Relaxed structures from a DFT study of Te on As's site at the perfect screw dislocation in GaAs (F-43m)

They can include metastable forms and reference structures, such as a clean host or a free molecule. Learned potentials proposed many of the starting structures, and made any amorphous part.

The defect in the dipole's cell (As287Ga288Te, charge -1), relaxed in r2SCAN:
576
Lattice="21.2493 -19.6576 2.0034 20.655 19.6576 -2.0062 0 0 16.0337" pbc="T T T"
Ga 30.101 10.236 -0.96
As 13.844 9.347 -0.761
Ga 13.841 6.894 -0.685
As 27.774 9.462 -0.75
As 25.468 6.172 -0.56
Ga 16.159 10.174 -0.601
Ga 23.126 10.259 -0.566
As 16.16 12.626 -0.566
Ga 25.429 13.563 -0.591
As 18.514 6.118 -0.51
Ga 20.824 6.96 -0.49
As 20.814 9.416 -0.532
As 23.117 12.717 -0.506
Ga 18.464 13.473 -0.474
Ga 18.543 3.666 -0.366
As 18.443 15.928 -0.328
Ga 20.739 16.784 -0.293
Ga 40.716 0.395 0.025
As 20.657 19.233 -0.028
Ga 33.729 0.267 0.079
Ga 5.788 0.488 0.113
As 25.706 -3.655 0.371
Ga 14.122 -2.955 0.38
Ga 28.021 -2.799 0.437
As 5.688 2.927 0.384
Ga 35.966 3.632 0.469
Ga 30.052 0.442 0.585
Ga 8.004 3.702 0.616
As 11.852 -3.881 0.694
As 33.685 2.739 0.727
As 8.011 6.167 0.726
As 30.416 -6.922 0.816
Ga 11.809 -6.296 0.777
Ga 31.263 6.992 0.958
As 10.339 9.406 0.968
As 31.282 9.442 1.008
As 9.457 -6.965 1.126
Ga 10.332 6.947 1.053
Ga 32.728 -6.119 1.184
As 32.711 -3.645 1.238
As 28.925 6.265 1.242
Ga 12.673 10.175 1.199
As 12.728 2.783 1.324
Ga 28.916 3.837 1.336
Ga 26.612 10.288 1.294
As 15.022 6.084 1.362
Ga 24.303 6.994 1.45
As 17.332 9.368 1.418
As 24.296 9.453 1.422
As 26.614 12.749 1.365
Ga 14.99 13.438 1.427
Ga 7.041 -2.763 1.529
Ga 15.033 3.629 1.512
As 21.991 6.152 1.523
Ga 17.337 6.914 1.47
Ga 19.642 10.212 1.473
As 19.633 12.667 1.522
Ga 21.939 13.513 1.522
As 4.741 -3.635 1.585
Ga 35.035 -2.933 1.592
As 26.64 2.901 1.601
As 10.712 -0.566 1.66
As 19.71 2.847 1.675
Ga 22.014 3.695 1.66
As 21.907 15.966 1.679
Ga 12.947 0.37 1.914
Ga 26.604 0.424 1.9
As 17.499 -0.455 2.015
As 34.987 -0.489 2.013
As 24.332 -0.399 1.983
Ga 2.279 0.44 2.006
Ga 19.793 0.399 1.956
Ga 37.27 0.374 2.046
As 6.958 -0.329 2.095
As 20.013 -16.81 2.307
Ga 22.312 -15.952 2.313
As 22.199 -3.692 2.279
Ga 17.571 -2.905 2.268
Ga 24.504 -2.839 2.31
As 22.286 -13.497 2.446
As 19.925 -6.986 2.438
Ga 22.237 -6.143 2.437
As 15.269 -3.751 2.401
As 37.181 2.819 2.405
Ga 4.535 3.734 2.407
Ga 17.634 -12.735 2.502
Ga 24.598 -12.656 2.515
As 17.623 -10.279 2.548
As 24.597 -10.199 2.541
Ga 19.937 -9.44 2.491
Ga 15.28 -6.203 2.54
As 15.319 -13.568 2.619
As 26.917 -6.897 2.592
As 29.268 -3.609 2.585
Ga 10.611 -2.911 2.614
Ga 26.912 -9.35 2.669
As 9.176 3.014 2.717
Ga 12.964 -9.471 2.772
As 12.969 -7.022 2.778
Ga 29.25 -6.077 2.762
Ga 32.47 3.663 2.811
As 32.467 6.128 2.875
Ga 9.076 0.611 3.066
Ga 29.95 0.654 3.064
As 11.526 6.106 3.127
Ga 30.102 10.269 3.062
As 33.929 -7.036 3.18
Ga 8.286 -6.094 3.194
Ga 11.526 3.641 3.223
As 13.844 9.358 3.247
Ga 31.581 -2.893 3.296
As 30.111 3.065 3.307
Ga 13.848 6.905 3.325
Ga 27.762 7.041 3.285
As 27.772 9.491 3.278
As 8.314 -3.623 3.365
Ga 16.161 10.174 3.405
Ga 23.123 10.252 3.443
As 16.161 12.626 3.438
Ga 25.426 13.553 3.412
As 18.506 6.107 3.5
As 25.458 6.191 3.454
Ga 20.818 6.952 3.518
As 20.811 9.409 3.477
As 23.115 12.708 3.501
Ga 18.466 13.473 3.535
As 36.237 -3.768 3.567
Ga 3.548 -2.831 3.65
As 16.218 2.808 3.58
Ga 18.53 3.652 3.645
Ga 25.469 3.733 3.578
Ga 38.53 -2.913 3.699
As 23.168 2.887 3.69
As 18.445 15.928 3.682
Ga 20.74 16.786 3.719
As 27.849 -0.333 3.927
As 38.489 -0.46 3.981
As 3.388 -0.392 3.991
As 20.94 -0.428 3.988
Ga 16.264 0.371 3.961
Ga 23.211 0.437 3.957
Ga 40.768 0.399 4.022
As 20.659 19.235 4.006
As 13.935 -0.481 4.067
Ga 5.654 0.443 4.074
Ga 33.898 0.359 4.094
As 23.482 -16.77 4.292
Ga 18.831 -15.995 4.342
As 18.734 -3.728 4.287
Ga 21.034 -2.876 4.252
As 31.653 -0.564 4.318
Ga 18.762 -6.181 4.437
As 25.692 -3.638 4.378
Ga 14.079 -2.924 4.388
Ga 28 -2.771 4.437
As 5.711 2.909 4.394
As 18.807 -13.538 4.484
As 25.763 -13.471 4.525
Ga 21.118 -12.694 4.461
As 21.108 -10.238 4.497
Ga 23.423 -9.397 4.529
As 16.452 -7.019 4.53
As 23.412 -6.941 4.467
Ga 35.985 3.632 4.474
Ga 16.458 -9.472 4.57
Ga 25.729 -6.095 4.552
Ga 14.138 -12.75 4.666
Ga 28.077 -12.649 4.693
As 14.145 -10.3 4.725
As 28.08 -10.199 4.695
As 11.745 -3.657 4.681
As 33.684 2.783 4.686
Ga 7.999 3.835 4.676
As 30.417 -6.966 4.829
Ga 11.758 -6.14 4.78
As 7.988 6.255 4.75
Ga 30.408 -9.419 4.921
Ga 31.269 6.959 4.937
As 10.343 9.406 4.978
As 31.283 9.418 5.004
As 9.447 -6.929 5.148
Ga 10.336 6.953 5.06
Ga 32.771 -6.293 5.173
As 32.808 -3.875 5.222
Ga 12.677 10.159 5.227
As 28.935 6.22 5.252
Ga 26.597 10.303 5.31
As 12.721 2.735 5.365
Ga 28.924 3.77 5.355
As 15.014 6.069 5.376
As 17.329 9.365 5.427
As 24.289 9.453 5.436
As 26.597 12.753 5.384
Ga 14.994 13.422 5.436
Ga 7.06 -2.805 5.505
Ga 15.031 3.607 5.534
As 21.983 6.155 5.535
Ga 17.332 6.908 5.482
Ga 24.293 6.996 5.465
Ga 19.642 10.21 5.482
As 19.636 12.667 5.53
Ga 21.945 13.516 5.531
As 4.748 -3.651 5.588
Ga 35.078 -2.969 5.58
As 26.625 2.928 5.593
Ga 9.04 0.559 5.673
As 19.704 2.847 5.685
Ga 22.005 3.7 5.673
As 21.918 15.972 5.686
Ga 19.773 0.397 5.943
Ga 26.664 0.476 5.872
As 17.492 -0.463 5.968
As 35.13 -0.521 5.968
As 6.832 -0.384 6.027
As 24.377 -0.383 5.982
Ga 37.372 0.364 6.033
Ga 12.851 0.331 6.131
Ga 2.29 0.439 6.057
As 20.013 -16.81 6.307
Ga 22.312 -15.958 6.316
As 22.2 -3.686 6.293
Ga 17.561 -2.91 6.265
Ga 24.502 -2.827 6.325
Ga 22.237 -6.14 6.449
As 15.261 -3.759 6.384
As 37.194 2.804 6.405
Ga 4.534 3.731 6.389
As 22.29 -13.504 6.453
Ga 17.629 -12.733 6.511
Ga 24.6 -12.661 6.525
As 24.59 -10.209 6.549
Ga 19.937 -9.438 6.503
As 19.925 -6.983 6.452
Ga 15.277 -6.212 6.536
As 15.316 -13.566 6.627
As 17.623 -10.276 6.561
As 26.9 -6.931 6.594
As 29.22 -3.663 6.563
Ga 12.956 -9.473 6.745
Ga 26.91 -9.385 6.672
As 12.958 -7.02 6.727
As 9.171 2.873 6.651
Ga 29.226 -6.118 6.762
Ga 10.61 -3.01 6.83
Ga 32.423 3.639 6.789
As 31.624 -0.596 6.891
As 32.454 6.109 6.871
Ga 31.567 -3.033 7.11
As 10.696 -0.585 7.084
As 11.509 6.104 7.133
Ga 30.1 10.247 7.061
As 33.932 -7.059 7.225
Ga 8.264 -6.095 7.221
Ga 11.481 3.643 7.201
As 30.094 2.92 7.296
Ga 13.841 6.891 7.337
Ga 27.758 7.045 7.271
As 13.843 9.343 7.266
As 27.768 9.488 7.278
As 8.271 -3.64 7.409
Ga 16.158 10.171 7.416
Ga 25.429 13.563 7.433
As 18.513 6.119 7.513
As 25.458 6.188 7.461
Ga 20.823 6.961 7.533
As 20.812 9.417 7.491
Ga 23.124 10.261 7.456
As 16.158 12.623 7.452
As 23.116 12.718 7.516
Ga 18.464 13.468 7.543
As 36.243 -3.788 7.576
As 16.242 2.814 7.6
Ga 25.475 3.73 7.603
Ga 38.53 -2.923 7.711
Ga 3.563 -2.825 7.655
As 23.169 2.887 7.696
Ga 18.542 3.667 7.659
As 18.445 15.922 7.692
Ga 20.74 16.78 7.725
As 27.729 -0.41 7.922
Ga 33.769 0.28 7.887
Ga 23.206 0.434 7.949
As 38.466 -0.474 8.019
As 3.491 -0.381 8.013
As 20.915 -0.423 7.992
Ga 16.429 0.379 7.971
Ga 40.741 0.394 8.045
As 20.659 19.23 7.998
As 14.186 -0.503 8.057
Ga 5.792 0.486 8.133
Ga 29.917 0.6 8.168
As 23.48 -16.768 8.303
Ga 18.837 -15.994 8.348
As 18.721 -3.723 8.295
Ga 21.024 -2.872 8.262
Ga 18.752 -6.177 8.446
As 25.683 -3.663 8.381
Ga 14.123 -2.952 8.399
As 5.69 2.926 8.403
As 18.809 -13.541 8.487
As 25.765 -13.473 8.538
Ga 21.118 -12.698 8.466
As 21.107 -10.244 8.505
Ga 23.42 -9.404 8.539
As 16.439 -7.014 8.54
As 23.407 -6.952 8.475
Ga 28 -2.831 8.463
Ga 35.966 3.606 8.457
Ga 16.446 -9.471 8.579
Ga 25.722 -6.114 8.558
As 33.659 2.717 8.627
Ga 8.005 3.701 8.635
Ga 14.123 -12.744 8.664
Ga 28.072 -12.632 8.737
As 14.123 -10.281 8.73
As 28.075 -10.187 8.721
As 11.854 -3.877 8.714
As 8.011 6.166 8.746
As 30.404 -6.966 8.834
Ga 11.81 -6.292 8.797
Ga 30.41 -9.419 8.932
Ga 31.278 6.964 8.936
As 10.336 9.405 8.992
As 31.288 9.421 9.012
As 9.458 -6.957 9.147
Ga 10.331 6.947 9.074
Ga 32.731 -6.211 9.166
As 32.741 -3.765 9.182
As 28.935 6.257 9.24
Ga 12.666 10.186 9.223
As 12.727 2.786 9.345
Ga 28.938 3.83 9.311
Ga 26.612 10.289 9.325
As 15.019 6.09 9.388
As 17.327 9.374 9.441
As 24.296 9.456 9.446
As 26.615 12.75 9.392
Ga 14.978 13.443 9.439
Ga 15.032 3.633 9.536
As 21.992 6.153 9.546
Ga 17.334 6.919 9.492
Ga 24.302 6.998 9.475
Ga 19.638 10.215 9.494
As 19.627 12.669 9.544
Ga 21.934 13.514 9.543
As 4.741 -3.635 9.609
Ga 35.047 -2.978 9.56
Ga 7.041 -2.762 9.551
As 26.655 2.897 9.586
As 10.712 -0.564 9.679
As 19.713 2.847 9.7
Ga 22.018 3.696 9.689
As 21.901 15.966 9.702
As 34.924 -0.543 9.902
Ga 12.946 0.372 9.934
Ga 26.617 0.421 9.913
As 17.501 -0.455 10.042
As 24.339 -0.399 9.991
Ga 37.228 0.335 10.026
Ga 2.28 0.439 10.028
Ga 19.796 0.4 9.992
As 6.959 -0.328 10.117
As 20.017 -16.812 10.312
Ga 22.316 -15.954 10.327
As 22.2 -3.693 10.297
Ga 17.572 -2.906 10.29
Ga 24.507 -2.839 10.334
As 15.27 -3.752 10.421
As 37.187 2.793 10.387
Ga 4.535 3.735 10.425
As 22.284 -13.501 10.463
Ga 17.626 -12.746 10.514
Ga 24.595 -12.662 10.532
Ga 19.934 -9.445 10.509
As 19.923 -6.99 10.456
Ga 22.235 -6.144 10.456
As 15.308 -13.586 10.615
As 17.619 -10.287 10.563
As 24.59 -10.208 10.558
As 26.901 -6.918 10.605
Ga 15.28 -6.205 10.558
As 29.25 -3.659 10.559
Ga 10.611 -2.909 10.633
Ga 26.902 -9.365 10.686
Ga 30.125 0.567 10.65
As 9.176 3.017 10.737
Ga 32.388 3.664 10.655
Ga 12.964 -9.475 10.785
As 12.969 -7.025 10.796
Ga 29.229 -6.104 10.771
As 32.475 6.114 10.87
Ga 31.58 -2.892 11.124
Ga 9.076 0.613 11.086
As 11.524 6.112 11.148
Ga 30.108 10.249 11.07
As 33.911 -7.024 11.214
Ga 8.287 -6.093 11.216
As 30.112 2.952 11.242
Ga 11.524 3.646 11.243
Ga 13.843 6.921 11.348
Ga 27.782 7.004 11.303
As 13.833 9.38 11.276
As 27.782 9.463 11.297
As 8.315 -3.623 11.386
Ga 16.154 10.189 11.425
Ga 25.424 13.554 11.433
As 18.506 6.108 11.519
As 25.47 6.18 11.469
Ga 20.818 6.954 11.538
As 20.809 9.41 11.496
Ga 23.121 10.253 11.464
As 16.144 12.642 11.461
As 23.113 12.709 11.52
As 36.214 -3.766 11.582
As 16.219 2.808 11.599
Ga 25.503 3.721 11.585
Ga 18.453 13.481 11.554
Ga 38.51 -2.921 11.71
Ga 3.543 -2.831 11.671
As 23.195 2.882 11.707
Ga 18.532 3.653 11.666
As 18.424 15.936 11.703
Ga 20.722 16.788 11.737
As 27.979 -0.308 11.847
As 38.443 -0.469 11.984
As 3.387 -0.392 12.013
As 20.972 -0.425 12.015
Ga 33.758 0.003 12.028
Ga 16.263 0.37 11.983
Ga 23.259 0.43 11.99
Ga 40.734 0.395 12.031
As 20.636 19.238 12.018
As 31.48 -0.719 12.107
As 13.934 -0.483 12.086
Ga 5.653 0.445 12.095
As 23.481 -16.77 12.31
Ga 18.839 -16.003 12.346
As 18.741 -3.728 12.306
Ga 21.044 -2.875 12.274
As 25.726 -3.627 12.386
Ga 14.078 -2.926 12.406
Ga 28.047 -2.739 12.424
As 5.711 2.912 12.412
As 18.801 -13.545 12.497
As 25.764 -13.469 12.543
Ga 21.115 -12.696 12.477
As 21.107 -10.239 12.515
Ga 23.424 -9.394 12.547
As 16.454 -7.022 12.547
As 23.419 -6.937 12.483
Ga 18.764 -6.181 12.455
Ga 36.125 3.657 12.473
Ga 16.457 -9.477 12.585
Ga 25.737 -6.084 12.566
Ga 14.146 -12.763 12.661
Ga 28.078 -12.643 12.711
As 14.145 -10.311 12.738
As 28.081 -10.193 12.713
As 11.744 -3.661 12.699
Te 33.635 2.709 12.746
Ga 7.999 3.841 12.694
As 30.416 -6.945 12.846
Ga 11.758 -6.146 12.796
As 7.99 6.262 12.768
Ga 30.406 -9.397 12.94
Ga 31.265 6.931 12.948
As 10.34 9.425 12.997
As 31.286 9.396 13.016
Ga 10.335 6.969 13.079
As 9.45 -6.944 13.163
Ga 32.757 -6.21 13.202
As 32.755 -3.795 13.216
As 28.96 6.138 13.263
Ga 12.665 10.205 13.254
Ga 26.603 10.289 13.323
As 12.72 2.735 13.381
Ga 28.987 3.662 13.392
As 15.014 6.072 13.389
As 17.326 9.371 13.442
As 26.599 12.742 13.397
Ga 7.059 -2.805 13.523
Ga 15.029 3.608 13.549
As 21.989 6.151 13.549
Ga 17.33 6.913 13.497
Ga 24.301 6.986 13.479
As 24.293 9.445 13.45
Ga 19.638 10.215 13.498
As 19.631 12.672 13.545
Ga 14.98 13.445 13.467
Ga 21.941 13.519 13.546
As 4.746 -3.651 13.607
Ga 35.044 -2.97 13.608
As 26.659 2.907 13.605
Ga 9.039 0.561 13.691
As 19.714 2.845 13.699
Ga 22.02 3.696 13.685
As 21.912 15.975 13.699
Ga 26.815 0.46 13.861
As 17.5 -0.464 13.983
As 35.039 -0.533 14.029
As 6.832 -0.384 14.044
As 24.48 -0.379 14.002
Ga 37.293 0.331 14.034
Ga 19.785 0.395 13.959
Ga 12.848 0.33 14.148
Ga 2.274 0.441 14.071
As 20.003 -16.813 14.323
Ga 22.306 -15.959 14.332
As 22.223 -3.68 14.309
Ga 17.563 -2.911 14.281
Ga 24.535 -2.824 14.336
As 15.263 -3.762 14.4
As 37.196 2.785 14.448
Ga 4.531 3.736 14.405
As 22.289 -13.503 14.47
Ga 17.637 -12.729 14.529
Ga 24.601 -12.655 14.541
Ga 19.941 -9.435 14.52
As 19.932 -6.98 14.469
Ga 22.246 -6.134 14.465
As 15.316 -13.557 14.641
As 17.626 -10.273 14.578
As 24.597 -10.2 14.565
As 26.919 -6.906 14.609
Ga 15.277 -6.216 14.552
As 29.267 -3.593 14.574
Ga 26.917 -9.364 14.687
As 12.958 -7.029 14.743
As 9.171 2.874 14.667
Ga 12.958 -9.484 14.759
Ga 29.242 -6.052 14.772
Ga 10.608 -3.012 14.845
As 32.442 6.154 14.924
Ga 31.601 -2.809 15.142
As 10.693 -0.587 15.101
As 31.676 -0.387 15.112
Ga 32.265 3.728 15.128
As 11.509 6.106 15.147
Ga 8.265 -6.103 15.233
Ga 11.481 3.645 15.216
As 33.91 -7.002 15.261
Ga 27.774 7.011 15.277
As 8.271 -3.647 15.423
As 30.04 2.798 15.439
As 36.214 -3.766 15.619
As 16.243 2.811 15.61
Ga 25.495 3.712 15.618
Ga 38.505 -2.911 15.737
Ga 3.558 -2.821 15.669
As 23.183 2.882 15.708
Ga 23.246 0.429 15.947
As 38.434 -0.46 16.032
As 3.485 -0.378 16.024
As 20.942 -0.421 15.999
As 27.827 -0.377 16.011
Ga 16.427 0.376 15.98
As 14.185 -0.506 16.069
As 23.474 -16.765 16.32
As 18.727 -3.72 16.309
Ga 21.033 -2.87 16.272
Ga 18.836 -16.002 16.374
As 18.807 -13.544 16.507
Ga 21.118 -12.698 16.483
As 21.11 -10.243 16.522
As 23.416 -6.946 16.493
Ga 18.755 -6.175 16.461
As 25.767 -13.466 16.553
Ga 16.447 -9.47 16.597
Ga 23.424 -9.399 16.555
As 16.441 -7.013 16.556
Ga 25.732 -6.104 16.573
Ga 14.133 -12.748 16.704
As 14.124 -10.283 16.748
As 28.082 -10.17 16.737
Ga 28.075 -12.619 16.753
Ga 30.415 -9.385 16.95
